At the r2SCAN level, HfPd2Cd (space group #225) shows a net magnetization of 0.00 μB per atom. At the r2SCAN level, Mn4FeAl5 (space group #12) shows a net magnetization of 0.00 μB per atom. According to r²SCAN+rVV10, tantalum diantimonide (space group #12) has a net magnetization of 0.00 μB per atom. According to r2SCAN, TiCr3Al2C2 (space group #156) has a net magnetization of 0.00 μB per atom. At the r2SCAN level, Th3OsSe2 (space group #12) shows a net magnetization of 0.00 μB per atom. According to r2SCAN, LaNi4P3 (space group #123) has a net magnetization of 0.00 μB per atom. According to vdW-DF3-opt2, Nd3N2Cl (space group P63/mmc) (remark: 4f moments left out) has a net magnetization of 0.00 μB per atom. According to r2SCAN, IrAsS (space group #29) has a net magnetization of 0.00 μB per atom.